{"compound": "wurtzite aluminum nitride", "space_group": "P6_3mc, No. 186", "system": "nearest-neighbor Zr_Al–Y_Al pair, charge 0, spin 1/2, about Cs symmetry, nucleus: Al with 4 N at 1.82 to 1.91 Å, 3.29 Å from the atom with the most spin, mean of 2 alike", "method": "HSE06", "remark": "the isotropic part lacks core polarization", "²⁷Al principal hyperfine constant A_ii (smallest in magnitude) [MHz]": 2.41, "intermediate-magnitude principal component of A(²⁷Al) [MHz]": 3.12, "principal ²⁷Al hyperfine coupling of largest magnitude [MHz]": 5.57}
{"compound": "theta-alumina", "system": "nearest-neighbor H_i–F_O pair, charge -1, spin 1/2, on the O site with 3 Al at a mean 1.83 Å, about C1 symmetry, nucleus: Al with 6 O at 1.79 to 2.03 Å, 3.24 Å from the atom with the most spin", "method": "HSE06", "remark": "this charge is never the stable one; the isotropic part lacks core polarization", "²⁷Al principal hyperfine constant A_ii (smallest in magnitude) [MHz]": 68.7, "intermediate-magnitude principal component of A(²⁷Al) [MHz]": 68.8, "principal ²⁷Al hyperfine coupling of largest magnitude [MHz]": 76.7}